DFT results

Compound & Space group & Theory & Remark & Magnetic moment [μB per atom] \\
\hline
Y₂Mo₂O₇ & #227 & DFT (r2SCAN) & - & 0.36 \\
CoNiAl4O8 & F-43m & DFT (r2SCAN) & not the ground state & 0.36 \\